compound	symmetry	system	theory	remark	result
alpha-quartz silica	-	C-Zr pair (CSi–ZrSi)	DFT-HSE06	-	binding energy of the complex (energy cost of separating the pair) for E_F at the VBM 1.02 eV; binding energy of the complex (energy cost of separating the pair) for E_F at midgap 0.66 eV; binding energy of the complex (energy cost of separating the pair) for neutral pair from neutral constituents 0.66 eV
4H-SiC	P63mc	Cl on C's site next to interstitial H	DFT-HSE06	Cl_C–H_i(+4) may not be converged	binding energy of the complex (energy cost of separating the pair) for E_F at the VBM -0.91 eV
zinc-blende GaAs	F-43m	Si on Ga's site next to a vacancy of As	DFT-HSE06	Si_Ga–v_As(-1) can rearrange into a lower defect; Si_Ga–v_As can rearrange into a lower defect; v_As can rearrange into a lower defect	binding energy of the complex (energy cost of separating the pair) for (Si_Ga-V_As)′ from Si_Ga^{•} + V_As′ + e⁻ 0.62 eV
GaN (gallium nitride)	-	O-N pair (O_N–N_i)	DFT-HSE06	O_N–N_i(-2) has rearranged away from the named sites	binding energy of the complex (energy cost of separating the pair) for E_F at the CBM 2.16 eV
α-alumina	R-3c, No. 167	C-Hf pair (CAl–HfAl)	DFT-HSE06	C_Al–Hf_Al(-3) has rearranged away from the named sites; the host may rearrange around C_Al–Hf_Al(-3); the host may rearrange around C_Al(-3)	binding energy of the complex (energy cost of separating the pair) for (C_Al-Hf_Al)′′′ from C_Al′′′ + Hf_Al^{×} 3.01 eV
Ge (germanium)	-	N-vacancy pair (NGe–VGe)	DFT-HSE06	-	binding energy of the complex (energy cost of separating the pair) for E_F at the VBM 1.54 eV; binding energy of the complex (energy cost of separating the pair) for E_F at midgap 1.82 eV; binding energy of the complex (energy cost of separating the pair) for E_F at the CBM 1.33 eV; binding energy of the complex (energy cost of separating the pair) for neutral pair from neutral constituents 1.85 eV
InGaZnO4	P2/m	Hf on In's site next to a vacancy of In, an ordered alloy	PBE0	Hf_In–v_In can rearrange into a lower defect	binding energy of the complex (energy cost of separating the pair) for (Hf_In-V_In)′ from Hf_In^{•} + V_In′′ 1.17 eV; binding energy of the complex (energy cost of separating the pair) for (Hf_In-V_In)′′ from Hf_In^{•} + V_In′′′ 1.38 eV
cubic yttrium oxide	Ia-3, No. 206	Hf-Si pair (HfY–SiY)	DFT-HSE06	-	binding energy of the complex (energy cost of separating the pair) for Fermi level at the host's own trapped hole's level -0.26 eV; binding energy of the complex (energy cost of separating the pair) for E_F at midgap -0.09 eV; binding energy of the complex (energy cost of separating the pair) for neutral pair from neutral constituents 1.38 eV